First-principles data

Within HSE, a neutral O interstitial defect (Oᵢ) in Ga₆PAs₃Sb₂ [C222] (24-atom cell) is found to have a calculated largest energy gap near the Fermi level of 1.085 eV and a calculated energy of the lowest unoccupied state relative to the highest occupied state of 1.085 eV.

CaO₃ [Aea2] was studied in vdW-DF3-opt2, where its calculated VBM–CBM gap equals 2.53 eV.